DFT results

Task: estimate the r2SCAN on r2SCAN+rVV10 geometries result for an F atom (in F3S, which has no bond to the surface; bonded to S; F-S 1.58 Å) of reacted SF6 (split into F3S (with no bond to the surface), F (on In), F (on As) and F (on Ga)) on clean In0.5Ga0.5As(110) surface (adsorbed at an areal density of 0.69/nm²) (remark: the alloy is an ordered stand-in; other products may be lower; less sure, as electrons probably drifted into a level that the hole pulls down).
Answer: Q_Bader of F (final state, incl. core-hole charge) 0.04 e and increase in the adsorbate's Bader electron population with the core hole (an overestimate of the charge transfer) 0.29

Task: estimate the DFT (r2SCAN) result for oxygen-site fluorine next to magnesium-site sodium in periclase (magnesium monoxide) (charge 0, atom: F with 5 Mg at 2.09 to 2.22 Å and 1 Na at 2.22 Å, part of the defect).
Answer: QTAIM atomic charge of F in the ground state -0.93 e

Q: What does r2SCAN on r2SCAN+rVV10 geometries give for an F atom (bonded to 2 Ga of the surface) of reacted ClF3 (split into Cl (on As), F (on As) and 2 × F (on Ga)) on clean GaAs(110) surface (adsorbed at an areal density of 0.74/nm²) (remark: other products may be lower)?
A: The Q_Bader of F (ground state) is -0.78 e, the Q_Bader of F (final state, incl. core-hole charge) is -0.06 e and the increase in the adsorbate's Bader electron population with the core hole (an overestimate of the charge transfer) is 0.23.

Q: What does r2SCAN on r2SCAN+rVV10 geometries give for a surface F atom (bonded to 2 Hf; 0.3 Å below the adsorbate-free surface's top heavy atom; one of 2 alike) beside intact adsorbed TaCl5 on surface-fluorinated (-111)-oriented monoclinic HfO2 (fluorine areal density 18.3 nm⁻²) (adsorbed at an areal density of 0.76/nm²) (remark: the surface is metastable, as it has a lower form; partly dissociated, with a bond stretched by over 18%; a bond of the surface opens)?
A: The Q_Bader of F (ground state) is -0.71 e, the Q_Bader of F (final state, incl. core-hole charge) is 0.00 e and the initial-state F 1s CLS range over like atoms (max − min) is 0.29 eV.

Task: estimate the r2SCAN on r2SCAN+rVV10 geometries result for an F atom (in F3S; bonded to S; F-S 1.60 Å) of reacted SF4 (split into F3S (on O) and F (on Al)) on Al2O3(0001) (α phase, clean surface) (adsorbed at an areal density of 0.73/nm²) (remark: other products may be lower).
Answer: Q_Bader of F (ground state) -0.65 e, Q_Bader of F (final state, incl. core-hole charge) 0.06 e and increase in the adsorbate's Bader electron population with the core hole (an overestimate of the charge transfer) 0.31

Q: What does r2SCAN on r2SCAN+rVV10 geometries give for an F atom (bonded to W; F-W 1.85 Å) of intact adsorbed WF6 on pristine (-111) facet of m-ZrO2 (adsorbed at an areal density of 0.75/nm²) (remark: at best metastable, as a reacted form is lower)?
A: The Q_Bader of F (ground state) is -0.57 e.

Task: estimate the DFT (r2SCAN) result for Ca on Ga's site next to F on N's site in wurtzite GaN [P63mc] (charge +1, atom: F with 3 Ga at 2.13 to 2.23 Å and 1 Ca at 2.22 Å, part of the defect).
Answer: QTAIM atomic charge of F in the ground state -0.83 e

Q: What does r2SCAN on r2SCAN+rVV10 geometries give for an F atom (in a molecule with no bond to the surface; bonded to Br) of intact adsorbed BrF3 on α-cristobalite SiO2(101) with 4.9 Q³ silanols/nm² (adsorbed at an areal density of 0.61/nm²) (remark: less sure, as electrons probably drifted into a level that the hole pulls down)?
A: The Q_Bader of F (final state, incl. core-hole charge) is 0.09 e and the increase in the adsorbate's Bader electron population with the core hole (an overestimate of the charge transfer) is 0.30.

Task: estimate the DFT (r2SCAN) result for interstitial fluorine in tungsten silicide (WSi2) [No. 139] (lowest-energy site, F coordinated by 1 Si and 1 W).
Answer: net Bader charge of fluorine -0.97 e and Bader atomic volume of fluorine 8.2 Å3

Q: What does r2SCAN on r2SCAN+rVV10 geometries give for an F atom (in F6Mo; bonded to Mo; accepting an H bond from O; one of 5 alike) of reacted MoF6 (split into F5Mo (on Ge) and F (on Si)) on Si0.5Ge0.5(100) with all dimers as OH–Si–Ge–H, alternating in orientation along the row (adsorbed at an areal density of 0.82/nm²) (remark: one random arrangement of the alloy; other products may be lower)?
A: The Q_Bader of F (ground state) is -0.63 e and the initial-state F 1s CLS range over like atoms (max − min) is 0.64 eV.

Task: estimate the r2SCAN on r2SCAN+rVV10 geometries result for a surface F atom (bonded to Si, and to Ta of the adsorbate; 0.1 Å above the adsorbate-free surface's top heavy atom) beside intact adsorbed TaCl5 on Si(100)-(2×1) with two F atoms per dimer, one at each end (adsorbed at an areal density of 0.85/nm²).
Answer: Q_Bader of F (ground state) -0.87 e and Q_Bader of F (final state, incl. core-hole charge) -0.11 e

Q: What does r2SCAN on r2SCAN+rVV10 geometries give for an F atom (in F5Mo; bonded to Mo, and to Zn of the surface; F-Mo 2.09 Å, F-surface Zn 1.94 Å) of reacted MoF6 (split into F5MoO (with O from the slab, on Zn) and F (on Zn)) on bare wurtzite ZnO(10-10) (coverage 0.75 per nm²) (remark: other products may be lower)?
A: The Q_Bader of F (ground state) is -0.74 e, the Q_Bader of F (final state, incl. core-hole charge) is -0.02 e and the increase in the adsorbate's Bader electron population with the core hole (an overestimate of the charge transfer) is 0.29.